the aqueous cleavage of the Si-H bond of Si(SiH3)3-H (a cluster model of silicon) by OH⁻, 2 further explicit waters, etchant at 1 mol/L, associative path / ωB97M-V/SMD//B3LYP-D4 (remark: this method missed its lab check) / Gibbs energy of the reactant complex relative to the separated reactants (25 °C): 30.8 kJ/mol / Gibbs energy of the first transition state relative to the separated reactants (Si-O forms, 25 °C): 37.8 kJ/mol / Gibbs energy of the first intermediate relative to the separated reactants (adduct, 25 °C): 18.9 kJ/mol / Gibbs energy of the second transition state relative to the separated reactants (Si-H breaks, 25 °C): 64.7 kJ/mol / Gibbs energy of the second intermediate relative to the separated reactants (with the bond broken and a new group on the center, 25 °C): 52.1 kJ/mol / Gibbs energy of the product complex relative to the separated reactants (25 °C): -51.2 kJ/mol
aqueous-phase hydrolysis of the Si-O linkage by H$_{3}$O⁺ in the SiF$_{3}$-OSi(OH)$_{3}$ cluster representing SiO$_{2}$, 1 extra explicit H2O, 1 M etchant, associative mechanism / ωB97M-V/SMD//B3LYP-D4 (remark: this method missed its lab check; with so few waters the separated reactants lie too high, so the etchant seems too reactive) / Gibbs energy of the reactant complex relative to the separated reactants (25 °C): 30.4 kJ/mol / Gibbs energy of the first transition state relative to the separated reactants (Si-O forms, 25 °C): 57.3 kJ/mol / Gibbs energy of the first intermediate relative to the separated reactants (adduct, 25 °C): 56.4 kJ/mol / Gibbs energy of the second transition state relative to the separated reactants (2 H transfers, 25 °C): 103.4 kJ/mol / Gibbs energy of the second intermediate relative to the separated reactants (adduct, 25 °C): 73.9 kJ/mol / Gibbs energy of the third transition state relative to the separated reactants (Si-O breaks, 25 °C): 74.4 kJ/mol
aqueous cleavage of the Ge-O bond of Ge(GeH3)3-OH (a cluster model of germanium) by water, extra explicit H2O: 3, medium: pure water, mechanism: associative / PBE0-D3(BJ)/SMD//B3LYP-D4 (remark: this method missed its lab check) / Gibbs energy of the reactant complex relative to the separated reactants (25 °C): 7.6 kJ/mol / Gibbs energy of the intermediate relative to the separated reactants (adduct, 25 °C): 107.8 kJ/mol / Gibbs energy of the product complex relative to the separated reactants (25 °C): 9.1 kJ/mol
the aqueous cleavage of the Si-O bond of Si(OH)3-OSi(NH2)3 (a cluster model of silicon oxynitride) by HF2⁻, 3 further explicit waters, etchant at 1 mol/L, associative path / r2SCAN-D4/SMD//B3LYP-D4 (remark: this method missed its lab check) / Gibbs energy of the reactant complex relative to the separated reactants (25 °C): -22.9 kJ/mol / Gibbs energy of the first transition state relative to the separated reactants (Si-F forms, 25 °C): 23.9 kJ/mol / Gibbs energy of the intermediate relative to the separated reactants (adduct, 25 °C): 5.9 kJ/mol / Gibbs energy of the second transition state relative to the separated reactants (Si-O breaks, 25 °C): 21.1 kJ/mol / Gibbs energy of the product complex relative to the separated reactants (25 °C): -8.0 kJ/mol
cleavage of the Si–N bond of the silicon nitride cluster model SiF$_{3}$-NHSi(NH$_{2}$)$_{3}$ by H$_{3}$PO$_{4}$ in aqueous solution, 3 extra explicit H2O, [etchant] = 1 M, associative pathway / ωB97M-V/C-PCM//B3LYP-D4 (remark: this method missed its lab check) / Gibbs energy of the reactant complex relative to the separated reactants (25 °C): 4.0 kJ/mol / Gibbs energy of the first transition state relative to the separated reactants (Si-O forms, 25 °C): 13.7 kJ/mol / Gibbs energy of the first intermediate relative to the separated reactants (adduct, 25 °C): -19.9 kJ/mol / Gibbs energy of the second transition state relative to the separated reactants (2 H transfers, 25 °C): 19.1 kJ/mol / Gibbs energy of the second intermediate relative to the separated reactants (adduct, 25 °C): -23.2 kJ/mol / Gibbs energy of the third transition state relative to the separated reactants (Si-N breaks, 25 °C): -15.4 kJ/mol
Si–Si bond-breaking reaction of F⁻ with Si(OH)$_{3}$-Si(SiH$_{3}$)(GeH$_{3}$)$_{2}$, a cluster model for SiGe, in water, 3 extra explicit H2O, [etchant] = 1 M, associative pathway / LC-ωPBE-D3(BJ)/SMD//B3LYP-D4 (remark: this method missed its lab check) / Gibbs energy of the reactant complex relative to the separated reactants (25 °C): 19.0 kJ/mol / Gibbs energy of the first transition state relative to the separated reactants (Si-F forms, 25 °C): 46.0 kJ/mol / Gibbs energy of the first intermediate relative to the separated reactants (adduct, 25 °C): 30.5 kJ/mol / Gibbs energy of the second transition state relative to the separated reactants (Si-Si breaks, 25 °C): 49.9 kJ/mol / Gibbs energy of the second intermediate relative to the separated reactants (with the bond broken and a new group on the center, 25 °C): 20.4 kJ/mol / Gibbs energy of the third transition state relative to the separated reactants (H transfer, 25 °C): 33.0 kJ/mol
aqueous-phase hydrolysis of the Sn-O linkage by H$_{3}$O⁺ in the Sn(OH)$_{2}$F-OSn(OH)$_{3}$ cluster representing SnO$_{2}$, explicit solvation by 3 extra waters, 1 molar etchant, hydrolytic mechanism / PBE0-D3(BJ)/SMD//B3LYP-D4 (remark: this method missed its lab check; includes the metal's uptake of water; the metal may hold too few waters; forms with a further bridge, which can be much lower, were left out) / Gibbs energy of the reactant complex relative to the separated reactants (25 °C): -88.4 kJ/mol / Gibbs energy of the transition state relative to the separated reactants (Sn-O breaks, 25 °C): -40.9 kJ/mol
the aqueous oxidation of the Si-Si bond of Si(OH)3-Si(SiH3)(GeH3)2 (a cluster model of SiGe) by H2O2, 3 further explicit waters, etchant at 1 mol/L, multistep oxidation / r2SCAN-D4/SMD//B3LYP-D4 (remark: this method missed its lab check) / Gibbs energy of the reactant complex relative to the separated reactants (25 °C): 6.8 kJ/mol / Gibbs energy of the first transition state relative to the separated reactants (Si-O forms and H transfer, 25 °C): 55.5 kJ/mol / Gibbs energy of the intermediate relative to the separated reactants (adduct, 25 °C): 53.7 kJ/mol / Gibbs energy of the second transition state relative to the separated reactants (Si-O forms, Si-Si breaks, O-O breaks and 2 H transfers, 25 °C): 50.6 kJ/mol / Gibbs energy of the product complex relative to the separated reactants (25 °C): -499.7 kJ/mol
the aqueous cleavage of the Si-C bond of SiF3-CH2CH2SiH3 (a cluster model of SiC or SiCO) by F⁻, 3 further explicit waters, etchant at 1 mol/L, associative path / DLPNO-CCSD(T)/CBS//B3LYP-D4 plus ωB97M-V/SMD solvation (remark: this method missed its lab check) / Gibbs energy of the reactant complex relative to the separated reactants (25 °C): 31.4 kJ/mol / Gibbs energy of the first transition state relative to the separated reactants (Si-F forms and Si-O forms, 25 °C): 97.4 kJ/mol / Gibbs energy of the intermediate relative to the separated reactants (adduct, 25 °C): 25.2 kJ/mol / Gibbs energy of the second transition state relative to the separated reactants (Si-C breaks and H transfer, 25 °C): 131.0 kJ/mol / Gibbs energy of the product complex relative to the separated reactants (25 °C): -108.8 kJ/mol
low-k OSG Si-C scission by F⁻(aq) with NH$_{4}$⁺(aq) (cluster model Si(OSiH$_{3}$)(OH)$_{2}$-CH$_{3}$), associative mechanism, 3 additional explicit waters, preformed etchant complex at 1 mol/L / ωB97M-V/C-PCM//B3LYP-D4 (remark: this method missed its lab check) / Gibbs energy of the reactant complex relative to the separated reactants (25 °C): 17.9 kJ/mol / Gibbs energy of the first transition state relative to the separated reactants (Si-F forms, 25 °C): 51.2 kJ/mol / Gibbs energy of the intermediate relative to the separated reactants (adduct, 25 °C): 36.7 kJ/mol / Gibbs energy of the second transition state relative to the separated reactants (Si-C breaks and H transfer, 25 °C): 163.5 kJ/mol / Gibbs energy of the product complex relative to the separated reactants (25 °C): -67.8 kJ/mol
Si-Si oxidation in the Si(SiH$_{3}$)(OH)$_{2}$-SiH$_{3}$ silicon cluster model by H$_{2}$O$_{2}$(aq), no further explicit waters, etchant at 1 mol/L, one-step oxidation / r2SCAN-D4/SMD//B3LYP-D4 (remark: this method missed its lab check) / Gibbs energy of the reactant complex relative to the separated reactants (25 °C): 18.3 kJ/mol / Gibbs energy of the transition state relative to the separated reactants (2 Si-O bonds form, Si-Si breaks, O-O breaks and H transfer, 25 °C): 69.9 kJ/mol / Gibbs energy of the product complex relative to the separated reactants (25 °C): -532.2 kJ/mol
the aqueous cleavage of the Zr-O bond of ZrF3-OSi(OH)3 (a cluster model of a silicate of Zr) by HF, 3 further explicit waters, etchant at 1 mol/L, a path on which the metal first binds the new group / LC-ωPBE-D3(BJ)/SMD//B3LYP-D4 (remark: this method missed its lab check; includes the metal's uptake of water; the metal may hold too few waters; forms with a further bridge, which can be much lower, were left out) / Gibbs energy of the reactant complex relative to the separated reactants (25 °C): -60.0 kJ/mol / Gibbs energy of the first transition state relative to the separated reactants (Zr-F forms and H transfer, 25 °C): -26.3 kJ/mol / Gibbs energy of the first intermediate relative to the separated reactants (with the bond whole and a new group other than water on the metal, 25 °C): -69.1 kJ/mol / Gibbs energy of the second transition state relative to the separated reactants (H transfer, 25 °C): -71.5 kJ/mol / Gibbs energy of the second intermediate relative to the separated reactants (with the bond whole and a new group other than water on the metal, 25 °C): -71.5 kJ/mol / Gibbs energy of the third transition state relative to the separated reactants (Zr-O breaks, 25 °C): -48.1 kJ/mol
breaking of the Si-N bond by F⁻(aq) in silicon nitride modeled as the cluster Si(NH$_{2}$)$_{2}$(OH)-NHSiH$_{3}$, 1 M etchant, no further explicit water, associative path / LC-ωPBE-D3(BJ)/SMD//B3LYP-D4 (remark: this method missed its lab check; with so few waters the separated reactants lie too high, so the etchant seems too reactive) / Gibbs energy of the reactant complex relative to the separated reactants (25 °C): -22.7 kJ/mol / Gibbs energy of the first transition state relative to the separated reactants (Si-F forms, 25 °C): 16.5 kJ/mol / Gibbs energy of the intermediate relative to the separated reactants (adduct, 25 °C): -16.4 kJ/mol / Gibbs energy of the second transition state relative to the separated reactants (Si-N breaks and H transfer, 25 °C): 60.5 kJ/mol / Gibbs energy of the product complex relative to the separated reactants (25 °C): -25.0 kJ/mol
the aqueous cleavage of the Si-O bond of SiF3-OH by water (helped by H3PO4), 3 further explicit waters, etchant at 1 mol/L, associative path / ωB97M-V/SMD//B3LYP-D4 (remark: this method missed its lab check) / Gibbs energy of the reactant complex relative to the separated reactants (25 °C): 8.9 kJ/mol / Gibbs energy of the first transition state relative to the separated reactants (Si-O forms, 25 °C): 40.9 kJ/mol / Gibbs energy of the first intermediate relative to the separated reactants (adduct, 25 °C): 18.1 kJ/mol / Gibbs energy of the second transition state relative to the separated reactants (2 H transfers, 25 °C): 22.6 kJ/mol / Gibbs energy of the second intermediate relative to the separated reactants (adduct, 25 °C): 10.3 kJ/mol / Gibbs energy of the third intermediate relative to the separated reactants (adduct, 25 °C): 15.7 kJ/mol
Si-O scission by HF with HCl (aqueous, SiO$_{2}$ modeled as the cluster Si(OSiH$_{3}$)$_{2}$(OH)-OH), associative mechanism, 3 additional explicit waters, preformed etchant complex at 1 mol/L / r2SCAN-D4/SMD//B3LYP-D4 (remark: this method missed its lab check) / Gibbs energy of the reactant complex relative to the separated reactants (25 °C): 15.2 kJ/mol / Gibbs energy of the first transition state relative to the separated reactants (Si-F forms and 3 H transfers, 25 °C): 56.1 kJ/mol / Gibbs energy of the intermediate relative to the separated reactants (adduct, 25 °C): 21.4 kJ/mol / Gibbs energy of the second transition state relative to the separated reactants (Si-O breaks, 25 °C): 35.7 kJ/mol / Gibbs energy of the product complex relative to the separated reactants (25 °C): -4.3 kJ/mol
Si-Si bond cleavage in Si(OH)$_{3}$-SiH(SiH$_{3}$)$_{2}$ (a cluster model of silicon) by HF in aqueous solution, 3 extra explicit H2O, [etchant] = 1 M, associative pathway / PBE0-D3(BJ)/SMD//B3LYP-D4 (remark: this method missed its lab check) / Gibbs energy of the reactant complex relative to the separated reactants (25 °C): 14.5 kJ/mol / Gibbs energy of the first transition state relative to the separated reactants (Si-F forms, 25 °C): 52.8 kJ/mol / Gibbs energy of the first intermediate relative to the separated reactants (adduct, 25 °C): 36.3 kJ/mol / Gibbs energy of the second transition state relative to the separated reactants (Si-Si breaks, 25 °C): 60.7 kJ/mol / Gibbs energy of the second intermediate relative to the separated reactants (with the bond broken and a new group on the center, 25 °C): 37.2 kJ/mol / Gibbs energy of the product complex relative to the separated reactants (25 °C): -85.0 kJ/mol
acidic hydrolysis of the SiC or SiCO cluster model Si(OH)$_{3}$-CH$_{2}$Si(OH)$_{3}$ at its Si–C bond by H$_{3}$O⁺ in the aqueous phase, explicit solvation by 3 extra waters, 1 molar etchant, dissociative channel / PBE0-D3(BJ)/SMD//B3LYP-D4 (remark: this method missed its lab check; probably too high, as the hydronium must stay beside the bond) / Gibbs energy of the reactant complex relative to the separated reactants (25 °C): 21.9 kJ/mol / Gibbs energy of the first transition state relative to the separated reactants (H transfer, 25 °C): 152.7 kJ/mol / Gibbs energy of the first intermediate relative to the separated reactants (with the bond whole, 25 °C): 129.0 kJ/mol / Gibbs energy of the second transition state relative to the separated reactants (Si-C breaks and H transfer, 25 °C): 145.9 kJ/mol / Gibbs energy of the second intermediate relative to the separated reactants (with the bond broken and nothing in its place, 25 °C): 132.4 kJ/mol / Gibbs energy of the product complex relative to the separated reactants (25 °C): -52.1 kJ/mol
acetic-acid-mediated cleavage of the Si-N bond of SiF$_{3}$-N(SiH$_{3}$)$_{2}$ in water (cluster model of silicon nitride), 3 extra explicit H2O, [etchant] = 1 M, associative pathway / r2SCAN-D4/SMD//B3LYP-D4 (remark: this method missed its lab check) / Gibbs energy of the reactant complex relative to the separated reactants (25 °C): 28.3 kJ/mol / Gibbs energy of the first intermediate relative to the separated reactants (adduct, 25 °C): 6.4 kJ/mol / Gibbs energy of the second intermediate relative to the separated reactants (adduct, 25 °C): 7.1 kJ/mol / Gibbs energy of the third transition state relative to the separated reactants (2 H transfers, 25 °C): 35.5 kJ/mol / Gibbs energy of the third intermediate relative to the separated reactants (adduct, 25 °C): 9.3 kJ/mol / Gibbs energy of the fourth transition state relative to the separated reactants (Si-O forms and 3 H transfers, 25 °C): 29.4 kJ/mol
HF-assisted H$_{2}$O$_{2}$ oxidation of the Si-Si bond of the Si model cluster SiH$_{2}$F-SiH$_{3}$ in aqueous solution, 3 additional explicit water molecules, 1 M preassociated etchant, single-step oxidation / ωB97M-V/SMD//B3LYP-D4 (remark: this method missed its lab check) / Gibbs energy of the reactant complex relative to the separated reactants (25 °C): 21.5 kJ/mol / Gibbs energy of the transition state relative to the separated reactants (3 Si-O bonds form, Si-Si breaks, O-O breaks and 4 H transfers, 25 °C): 76.5 kJ/mol / Gibbs energy of the product complex relative to the separated reactants (25 °C): -522.5 kJ/mol
Si-O scission of Si(CH$_{2}$NH$_{2}$)(OH)$_{2}$-OSiH$_{3}$ by H2O aided by H$_{3}$PO$_{4}$ in water, modelling a low-k film or a silane-derived monolayer, 3 extra explicit H2O, [etchant] = 1 M, associative pathway / ωB97M-V/SMD//B3LYP-D4 (remark: this method missed its lab check) / Gibbs energy of the reactant complex relative to the separated reactants (25 °C): -31.1 kJ/mol / Gibbs energy of the first transition state relative to the separated reactants (Si-O forms, 25 °C): 4.3 kJ/mol / Gibbs energy of the first intermediate relative to the separated reactants (adduct, 25 °C): 3.4 kJ/mol / Gibbs energy of the second transition state relative to the separated reactants (H transfer, 25 °C): 19.4 kJ/mol / Gibbs energy of the second intermediate relative to the separated reactants (adduct, 25 °C): 15.3 kJ/mol / Gibbs energy of the third transition state relative to the separated reactants (Si-O breaks and H transfer, 25 °C): 18.8 kJ/mol
aqueous Si–C bond cleavage by H2O, assisted by NH$_{3}$, in the low-k organosilicate model cluster Si(OSiH$_{3}$)(OH)$_{2}$-CH$_{3}$, 3 extra explicit H2O, [etchant] = 1 M, associative pathway / r2SCAN-D4/SMD//B3LYP-D4 (remark: this method missed its lab check) / Gibbs energy of the reactant complex relative to the separated reactants (25 °C): 9.1 kJ/mol / Gibbs energy of the first transition state relative to the separated reactants (Si-O forms and H transfer, 25 °C): 51.5 kJ/mol / Gibbs energy of the intermediate relative to the separated reactants (adduct, 25 °C): 55.8 kJ/mol / Gibbs energy of the second transition state relative to the separated reactants (Si-C breaks and H transfer, 25 °C): 141.0 kJ/mol / Gibbs energy of the product complex relative to the separated reactants (25 °C): -85.4 kJ/mol
aqueous Si-H bond oxidation of an edge SiH-H on a Si₁₀ cluster model of H-terminated Si(100), by H$_{2}$O$_{2}$ (with HCl), 3 additional explicit water molecules, 1 M preassociated etchant, single-step oxidation / r2SCAN-D4/SMD//B3LYP-D4 (remark: this method missed its lab check) / Gibbs energy of the reactant complex relative to the separated reactants (25 °C): 33.6 kJ/mol / Gibbs energy of the transition state relative to the separated reactants (Si-O forms, H-O forms, Si-H breaks, O-O breaks and H transfer, 25 °C): 83.1 kJ/mol / Gibbs energy of the product complex relative to the separated reactants (25 °C): -396.3 kJ/mol
aqueous cleavage of the Si-O bond of Si(OH)3-OAs(OH)2 (a cluster model of arsenic-doped oxide) by F⁻ with NH4⁺, associative mechanism, 3 additional explicit waters, preformed etchant complex at 1 mol/L / LC-ωPBE-D3(BJ)/SMD//B3LYP-D4 (remark: this method missed its lab check) / Gibbs energy of the reactant complex relative to the separated reactants (25 °C): 7.1 kJ/mol / Gibbs energy of the first transition state relative to the separated reactants (Si-F forms, 25 °C): 40.3 kJ/mol / Gibbs energy of the intermediate relative to the separated reactants (adduct, 25 °C): 25.8 kJ/mol / Gibbs energy of the second transition state relative to the separated reactants (Si-O breaks, 25 °C): 51.8 kJ/mol / Gibbs energy of the product complex relative to the separated reactants (25 °C): 30.8 kJ/mol
Si-H bond oxidation by ClO⁻ in water (Si cluster model Si(SiH$_{3}$)$_{2}$(OH)-H), with 3 extra water molecules treated explicitly, 1 mol L⁻¹ etchant, oxidation via a multistep mechanism / r2SCAN-D4/SMD//B3LYP-D4 (remark: this method missed its lab check) / Gibbs energy of the reactant complex relative to the separated reactants (25 °C): 12.0 kJ/mol / Gibbs energy of the first transition state relative to the separated reactants (Si-O forms, 25 °C): 32.4 kJ/mol / Gibbs energy of the intermediate relative to the separated reactants (adduct, 25 °C): 22.4 kJ/mol / Gibbs energy of the second transition state relative to the separated reactants (H-O forms, Si-H breaks and O-Cl breaks, 25 °C): 28.5 kJ/mol / Gibbs energy of the product complex relative to the separated reactants (25 °C): -403.5 kJ/mol
breaking of the Ge-Si bond in a cluster model of SiGe, Ge(SiH$_{3}$)(OH)$_{2}$-SiH$_{3}$, on reaction with HF in the aqueous phase, no additional explicit waters, 1 M etchant, direct pathway without adduct formation / ωB97M-V/SMD//B3LYP-D4 (remark: this method missed its lab check) / Gibbs energy of the reactant complex relative to the separated reactants (25 °C): -1.3 kJ/mol / Gibbs energy of the transition state relative to the separated reactants (Ge-F forms, Ge-Si breaks and H transfer, 25 °C): 175.9 kJ/mol / Gibbs energy of the product complex relative to the separated reactants (25 °C): -49.4 kJ/mol
Si-Si bond cleavage in Si(SiH$_{3}$)(OH)$_{2}$-SiH$_{3}$ (a cluster model of silicon) by HF in aqueous solution, 4 extra explicit H2O, [etchant] = 1 M, associative pathway / LC-ωPBE-D3(BJ)/SMD//B3LYP-D4 (remark: this method missed its lab check) / Gibbs energy of the reactant complex relative to the separated reactants (25 °C): 21.7 kJ/mol / Gibbs energy of the first transition state relative to the separated reactants (Si-F forms, 25 °C): 63.5 kJ/mol / Gibbs energy of the intermediate relative to the separated reactants (adduct, 25 °C): 46.0 kJ/mol / Gibbs energy of the second transition state relative to the separated reactants (Si-Si breaks and 2 H transfers, 25 °C): 90.0 kJ/mol / Gibbs energy of the product complex relative to the separated reactants (25 °C): -95.6 kJ/mol
cleavage of the Si–O bond by aqueous HF$_{2}$⁻ in the Si(OH)$_{3}$-OSi(OH)F$_{2}$ cluster model of SiO$_{2}$, 3 extra explicit H2O, [etchant] = 1 M, associative pathway / r2SCAN-D4/SMD//B3LYP-D4 (remark: this method missed its lab check) / Gibbs energy of the reactant complex relative to the separated reactants (25 °C): -22.2 kJ/mol
the aqueous cleavage of the Al-Sb bond of AlCl2(H2O)-SbH2 (a cluster model of AlSb) by acid hydrolysis with H3O⁺, 3 further explicit waters, etchant at 1 mol/L, hydrolysis / ωB97M-V/C-PCM//B3LYP-D4 (remark: this method missed its lab check; includes the metal's uptake of water; the metal may hold too few waters) / Gibbs energy of the reactant complex relative to the separated reactants (25 °C): 31.5 kJ/mol / Gibbs energy of the transition state relative to the separated reactants (Al-Sb breaks and H transfer, 25 °C): 32.1 kJ/mol / Gibbs energy of the product complex relative to the separated reactants (25 °C): -92.2 kJ/mol
the aqueous cleavage of the Ti-N bond of TiF3-NH2 (a cluster model of the oxidised surface of a nitride of Ti) by H3PO4, 3 further explicit waters, etchant at 1 mol/L, a path on which the metal first binds the new group / ωB97M-V/SMD//B3LYP-D4 (remark: this method missed its lab check; includes the metal's uptake of water; the metal may hold too few waters) / Gibbs energy of the reactant complex relative to the separated reactants (25 °C): -96.6 kJ/mol / Gibbs energy of the first transition state relative to the separated reactants (Ti-O forms, 25 °C): -68.9 kJ/mol / Gibbs energy of the first intermediate relative to the separated reactants (with the bond whole and a new group other than water on the metal, 25 °C): -84.1 kJ/mol / Gibbs energy of the second transition state relative to the separated reactants (H transfer, 25 °C): -73.5 kJ/mol / Gibbs energy of the second intermediate relative to the separated reactants (with the bond whole and a new group other than water on the metal, 25 °C): -118.2 kJ/mol / Gibbs energy of the third transition state relative to the separated reactants (Ti-N breaks and H transfer, 25 °C): -67.6 kJ/mol
aqueous-phase oxidation of SiH$_{2}$-Si at its Si-Si bond (edge site, H-passivated Si10 cluster, (100) model) by H$_{2}$O$_{2}$ with HCl, 3 additional explicit water molecules, 1 M preassociated etchant, single-step oxidation / ωB97M-V/C-PCM//B3LYP-D4 (remark: this method missed its lab check) / Gibbs energy of the reactant complex relative to the separated reactants (25 °C): 33.8 kJ/mol / Gibbs energy of the transition state relative to the separated reactants (2 Si-O bonds form, Si-Si breaks, O-O breaks and 2 H transfers, 25 °C): 140.5 kJ/mol / Gibbs energy of the product complex relative to the separated reactants (25 °C): -450.0 kJ/mol
HCl-assisted H$_{2}$O$_{2}$ oxidation of the Si-Si bond of the Si model cluster SiH(SiH$_{3}$)F-SiH$_{3}$ in aqueous solution, multi-step oxidation pathway, 3 extra explicit waters, 1 mol L⁻¹ pre-associated etchant / r2SCAN-D4/SMD//B3LYP-D4 (remark: this method missed its lab check) / Gibbs energy of the reactant complex relative to the separated reactants (25 °C): 15.2 kJ/mol / Gibbs energy of the intermediate relative to the separated reactants (adduct, 25 °C): 55.6 kJ/mol / Gibbs energy of the second transition state relative to the separated reactants (2 Si-O bonds form, Si-Si breaks, O-O breaks and H transfer, 25 °C): 61.3 kJ/mol / Gibbs energy of the product complex relative to the separated reactants (25 °C): -498.6 kJ/mol
the aqueous cleavage of the Si-O bond of Si(OSiH3)3-OH (a cluster model of SiO2) by NH2O⁻, 3 further explicit waters, etchant at 1 mol/L, associative path / LC-ωPBE-D3(BJ)/SMD//B3LYP-D4 (remark: this method missed its lab check) / Gibbs energy of the reactant complex relative to the separated reactants (25 °C): -28.9 kJ/mol / Gibbs energy of the first transition state relative to the separated reactants (Si-O forms and H transfer, 25 °C): 18.6 kJ/mol / Gibbs energy of the intermediate relative to the separated reactants (adduct, 25 °C): -6.6 kJ/mol / Gibbs energy of the second transition state relative to the separated reactants (Si-O breaks, 25 °C): 62.7 kJ/mol / Gibbs energy of the product complex relative to the separated reactants (25 °C): 42.4 kJ/mol